Calculated properties

We ran B2GP-PLYP-D3(BJ)//ωB97X-D3(BJ) on gaseous RhMeCl2⁺ (doublet, cation of: dichloro(methyl)rhodium) (remark: a ground state's spin is unsure) and found that its electronic energy of the quartet relative to the doublet is 0.08 eV. When gaseous ZnEt2(NMe3) (name: diethyl(trimethylamine)zinc) is calculated with ωB97X-D3(BJ), the Hirshfeld charge on the Zn atom is 0.41 e, the Hirshfeld charge on each ethyl ligand is -0.29 e and the Hirshfeld charge on the trimethylamine ligand is 0.18 e. When MoO2Cl2 adsorbed on a full inhibitor layer of 2,2,6,6-tetramethyl-3,5-heptanedione (enol) (bound by Hthd + OH* → C11H19O2* + H2O; 1.4 per nm²) on amorphous SiO2 with 4.1 OH/nm² (lateral cell area: 1.45 nm²) is calculated with r2SCAN+rVV10 (remark: not checked against measurements; one patch of a glass that a learned potential made; the reference layer relaxed to a lower form; the slab has a lower form), the molecular adsorption energy (negative if bound) is -0.62 eV. We ran LAK on r2SCAN geometries on an O atom (bonded to 1 In and 2 Ga; 2.73 Å from the defect) at an O vacancy holding one H (charge -1; as H on metal; the missing O was bonded to 1 In, 2 Ga and 1 Zn; nearest metals Zn at 1.8 Å, Ga at 2.2 Å, Ga at 2.4 Å, In at 2.5 Å and Ga at 2.9 Å) in InGaZnO4 in the amorphous state (remark: such values missed their lab check; a learned potential made the glass; it may ionize in a larger cell; metals trap two of the electrons, and in HSE06 such forms are almost never as stable as charge +1; includes a lasting rearrangement of the glass) and found that its quadrupole coupling C_Q of ¹⁷O is 4.59 MHz. We ran ωB97M-V//ωB97X-D3(BJ) on the gas-phase reaction MoCl5 + Si(OH)(CH3)(OSiH3)2 → Mo(OSi(CH3)(OSiH3)2)Cl4 + HCl (second reactant: a molecular model of a silanol beside a methyl; surface modeled: a low-k organosilicate) (remark: not checked against measurements) and found that its reaction enthalpy at 298 K is -64.8 kJ/mol, its Gibbs energy of reaction at 100 °C and 1 bar is -40.7 kJ/mol, its Gibbs energy of reaction at 200 °C and 1 bar is -34.1 kJ/mol, its Gibbs energy of reaction at 300 °C and 1 bar is -27.6 kJ/mol and its Gibbs energy of reaction at 400 °C and 1 bar is -21.1 kJ/mol. When tricarbonyl(1,3-cyclohexadiene)ruthenium adsorbed on a full inhibitor layer of acetylacetone (enol) (bound by Hacac → C5H7O2* + ½ H2; 3.4 per nm²), less one molecule per cell, on bare TiN(100) (1.78 nm² cell) is calculated with transition-state theory on optB88-vdW//r2SCAN+rVV10 (remark: not checked against measurements; its electronic state is in doubt; with estimated vibrations), the log10 of the rate constant of molecular desorption in s⁻¹ (150 °C) is 12.6. We ran ωB97M-V without VV10//ωB97X-D3(BJ) on gaseous BH2 (name: boron dihydride) (remark: not checked against measurements) and found that its mean static electronic polarizability is 3.15 Å³. We ran r2SCAN+rVV10 on the reaction N(surface) + 3/2 F2(g) → 3 F(surface) + 1/2 N2(g) on restructured clean β-Si3N4(0001) after N-to-F exchange of 2.7 N nm⁻² at 3 F per N removed (lateral cell area of 1.50 nm²) (remark: not checked against measurements; a rebuilt layer, which a real surface needn't reach; its edge-sharing tetrahedra may be unusually reactive; this coverage is unstable against its neighbours, or a lower structure was missed) and found that its mean reaction energy (from zero up to this coverage) is -15.08 eV. We ran r2SCAN+rVV10 on a short-circuited W(110)/Hf0.5Zr0.5O2(001)/W(110) capacitor with a polar Pca2_1 film (down-polarized monodomain film of 8 cation planes, chemically ordered, abrupt contacts, mismatch taken up by straining the bcc W, cubic fluorite as the zero of P, top contact with a complete Y layer replacing the outermost cations and 1/2 O missing per cation replaced) (remark: not checked against measurements) and found that its out-of-plane electric field in the film (negative if it opposes the polarization) is -3.7 MV/cm. We ran harmonic transition-state theory on r2SCAN+rVV10//rev-vdW-DF2 on Co(tmeda)Cl2* + Al(CH3)3* → Co(tmeda)Cl* + Al(CH3)3Cl* on the Al/Co-terminated CoAl(110) surface (tmeda: tetramethylethylenediamine) (remark: the same calculation in rev-vdW-DF2 missed its lab check on barriers; the energy of spin polarization is rev-vdW-DF2's; the program warned about an electronic state; may be too high, as its change with spin is borrowed; only an estimate, as no saddle converged; the slab's lower magnetic state isn't used; further bonds break past the saddle) and found that its log10 of the forward rate constant in s⁻¹ (200 °C, per site at unit coverages) is -4.5, its log10 of the forward rate constant in s⁻¹ (300 °C, per site at unit coverages) is -1.6, its log10 of the forward rate constant in s⁻¹ (400 °C, per site at unit coverages) is 0.5 and its log10 of the backward rate constant in s⁻¹ (300 °C, per site at unit coverages) is -4.5. When TiO2 in the α-PbO2 structure with 4 O replaced by F and 1 titanium vacancy in a cell of 16 formula units (lowest-energy configuration found, zero stress) is calculated with PBEsol (remark: the same calculation in r2SCAN+rVV10 missed its lab check; these methods wrongly put other TiO2 phases below rutile; the α-PbO2-type cell's phonons weren't tested), the energy relative to the rutile phase is -15.9 meV per formula unit. We ran HISS on N on O's site in amorphous In-Ga-Zn oxide (In:Ga:Zn = 5:1:6) (remark: a learned potential made the glass; not checked against measurements, and a related check on crystals missed) and found that its standard deviation over sites of the reaction energy of filling the O vacancy (from ½N2, charge 0 when empty and -1 when filled, Fermi level at the conduction band minimum) is 0.47 eV and its standard deviation over sites of the reaction energy of filling the O vacancy (from ½N2, charge +2 when empty and -1 when filled, Fermi level at the conduction band minimum) is 0.78 eV. When N on S's site in free-standing monolayer GaS is calculated with HSE06 (remark: not checked against measurements), the formation energy when neutral (from N2 gas and α-S) is 2.63 eV. We ran r2SCAN+rVV10 on the band of the O-H stretch of OH bonded to two Zr (5 modes per cell) at the reacting site before the step O-H* + HfCl4 → O-HfCl3* + HCl on hydroxylated m-ZrO2(-111) with 4.5 bridging OH/nm² (lateral cell size 1.3 nm²) (remark: not checked against measurements) and found that its infrared intensity (per cell, field normal to the surface) is 37 km/mol. We ran r²SCAN on an added Cs atom in a-Si3N4 (q = +1 e, averaged over the simulation cells) (remark: a learned potential made the glass; the guest binds to a flaw of the glass in some cells) and found that its Bader charge of Cs (at the start of migration) is 0.76 e, its net spin moment (at the start of migration) is 0 μB, its distance from Cs to its nearest atom (at the start of migration) is 2.68 Å and its strain energy of the glass (at the start of migration) is 0.70 eV. We ran PBEsol on the Σ3 (10-10) twin boundary in corundum Al2O3 (remark: from thin grains and few k-points, so it can be tenths of an eV off) and found that its highest occupied level relative to the bulk valence band maximum is 0.54 eV and its lowest empty level relative to the bulk conduction band minimum is 0.00 eV. We ran r2SCAN on r2SCAN+rVV10 geometries on a surface Si atom (bonded to N and 3 Si; 1.7 Å below the surface's top heavy atom; one of 4 alike) of NH2/H-terminated Si(100)-(2×1) (one of each per dimer, all NH2 on the same side of the dimer row) and found that its Bader charge of Si (ground state) is 0.88 e and its Bader charge of Si (with the core hole, counting its charge) is -0.32 e. We ran TASK on r2SCAN+rVV10 geometries on a wurtzite-phase AlN (0001) layer between two grounded Mo-terminated MoN (0001) contacts (ferroelectric: 8 cation layers, single domain, electrodes: NiAs-type MoN strained to the ferroelectric, interfaces: abrupt) (remark: the same calculation in r2SCAN+rVV10 missed its lab check; includes any change in the interface's bonding) and found that its change in the electron barrier on polarization switching (pointing away from the electrode minus toward it) is -0.67 eV. We ran PBEsol ΔSCF on r2SCAN+rVV10 geometries on a C atom (in C2H3O2; bonded to 2 O and C, and to La of the surface) of reacted acetic acid (split into C2H3O2 (on La) and H (on O)) on bare hexagonal La2O3(0001) (coverage 0.83 per nm²) (remark: not checked against measurements; other products may be lower; a little less sure, as it converged slowly) and found that its core-level C 1s binding-energy shift (relative to C bonded to 2 O and C in gaseous AcOH) is -2.05 eV. When Mo(s) formation from MoF6(g) and 3 CH3OH(g) with 3 HCHO(g) and 6 HF(g) as by-products is calculated with CCSD(T) with measured sublimation enthalpies, the reaction enthalpy at 298 K is 1.82 eV. When interstitial hydrogen near the interface of SiO2 with Si0.5Ge0.5(001) pseudomorphically strained to Si (site in a-SiO2 at 5.6 Å from interface no. 1, bound to 1 O in the +1 state and to 1 Si in the -1 state) is calculated with HSE06 (remark: one site in one model; its depth differs with its charge; this method missed its lab check; includes rebonding), the mass-weighted displacement ΔQ between the charge states (+1/-1) is 8.0 amu^½ Å. When HF on the wurtzite ZnO(10-10) facet, hydroxylated with 3.0 terminal and 3.0 bridging OH per nm² and carrying 3.0 H2O per nm² (non-dissociative adsorption, θ = 0.75 nm⁻²) is calculated with HSE06-D3//r2SCAN+rVV10 (remark: not checked against measurements; at best metastable, as a reacted form is lower in r2SCAN+rVV10), the adsorption energy (negative if bound) is -0.80 eV. When gaseous CH2FCH=CH2 (name: 3-fluoropropene) is calculated with r2SCAN-D4//ωB97X-D3(BJ) (remark: this method's mean absolute error is over its lab check's limit), the vertical ionization energy is 9.96 eV. We ran r2SCAN+rVV10 on regular Al-O bond near the a-HfO2/a-Al2O3 interface (1.3 Å into the amorphous Al2O3 from interface 1, total charge 0, reaction: Al-O + H2 → Al-H + H-O) (remark: one path at one site in one model; the bonds that change differ from those named; not checked against measurements) and found that its energy of the initial state relative to the neutral site alone and H2 in the gas is 0.71 eV, its energy of the transition state relative to the neutral site alone and H2 in the gas is 2.03 eV and its energy of the final state relative to the neutral site alone and H2 in the gas is 1.72 eV.